Computed values

W2CuSn (P-3m1) by DFT (r2SCAN) -> density ρ 12.81 g/cc, cohesion energy 5.70 eV atom⁻¹, density of states at the Fermi level 0.398 per eV per atom
YAu3S3 (P2/c) by r2SCAN+rVV10 -> density ρ 7.74 g/cc, cohesion energy 4.43 eV atom⁻¹
ZnNiRuO4 (Imma, #74), start: r²SCAN by DFT (r2SCAN) -> band gap of the r2SCAN starting point for G0W0 0.37 eV
SrLa2NiTe5 (P21/m, #11) by DFT (r2SCAN) (remark: the magnetic order is undecided) -> site magnetic moment (max.) 0.50 Bohr magnetons, magnetization 0.00 T, absolute DOS spin polarization at EF 0.00 %, energy by which FM order is favored over the best competing order -2 meV per magnetic atom